* dissociative electron capture by gaseous MoOFCl to give MoFCl + O⁻: PBE0-D3(BJ)//ωB97X-D3(BJ) (remark: not checked against measurements) thermochemical threshold energy at 0 K 5.15 eV
* Ru(acac)2(CO)2 adsorbed on Al-terminated RuAl(100), acac: acetylacetonate: RPBE//rev-vdW-DF2 (remark: the same calculation in rev-vdW-DF2 missed its lab check on binding energies) harmonic free energy of adsorption at 10 Pa (200 °C) 0.20 eV, harmonic free energy of adsorption at 10 Pa (300 °C) 0.57 eV, harmonic free energy of adsorption at 10 Pa (400 °C) 0.94 eV
* gaseous TaOF⁺, doublet, cation of: fluorooxotantalum: ωB97X-D3(BJ) Ta-O distance 1.664 Å, Ta-F distance 1.812 Å, F-Ta-O angle 105 degrees
* M-phase (P21/c) HfO2 (111) film with 5 layers of metal ions and vacuum on both sides, 4 added O (peroxo) per side per 49 Å² cell: r²SCAN+rVV10 (remark: not checked against measurements) mean bond length of peroxide O bound to 2 cations (at the surface) 2.18 Å, mean Bader charge of peroxide O bound to 2 cations (at the surface) -0.66 e, mean bond length of peroxide O bound to 3 cations (at the surface) 2.20 Å, mean Bader charge of peroxide O bound to 3 cations (at the surface) -0.78 e
* Zn adatom on free-standing 1L 1H-TaS2 with one top-face S atom exchanged for O, adatom site after deposition from below: rev-vdW-DF2 Bader charge of Zn 0.79 e, Hirshfeld moment of Zn 0.00 μB, net spin moment 0 μB, shortest Zn-S distance 2.31 Å, shortest Zn-Ta distance 2.88 Å
* a-InGaZnO4 (cooling rate 270 K/ps), O atom (neighbours Ga at 1.88 Å (which has 4 O), Zn at 1.98 Å (4 O), In at 2.11 Å (5 O)), undefected host, quenched structure no. 7: DFT-r2SCAN (remark: not checked against measurements; a learned potential made the glass) initial-state O 1s binding-energy shift (relative to its element's mean in the defect-free film) 0.00 eV
* MoAl4 [Cm], r2SCAN-optimized geometry with lattice parameters c < a < b: DFT-PBEsol product ρλ of resistivity and mean free path (constant mean free path, from the conductivity's mean over directions) 35.9 ×10⁻¹⁶ Ω m²
* the reaction (Cp)* → CHCHCHCHCH* on Co/Si-terminated CoSi(100): r²SCAN+rVV10//rev-vdW-DF2 (remark: not checked against measurements; the slab's lower magnetic state isn't used) reaction energy (each species adsorbed separately) 0.14 eV